Computed values

Calculations on C₂GeSi₂ (R-3m, rhombohedral) with TPSS yield an electronic DOS in a window of about ±0.2 eV centered on the Fermi energy of 0.191 states/eV per atom.
Calculations on TaHfS3Se (P3m1) (on the lattice of VHfS3Se) with r²SCAN+rVV10 yield an electronic DOS in a window of about ±0.2 eV centered on the Fermi energy of 0.389 states/eV per atom.
With DFT-LDA, we obtain for PtCu (P4/nmm, tetragonal) an electronic DOS in a window of about ±0.2 eV centered on the Fermi energy of 0.825 states/eV per atom and an avg. Fermi velocity v_F of 4.167 10⁵ m/s.
With DFT (PBEsol), we obtain for AgIr2Cu (P4/mmm) an electronic DOS in a window of about ±0.2 eV centered on the Fermi energy of 1.520 states/eV per atom, an avg. Fermi velocity v_F of 3.127 10⁵ m/s, a VRH shear modulus G of 62.92 GPa, an E_Hill of 173.2 GPa, a C11 of 359.9 GPa and a C12 of 206.9 GPa.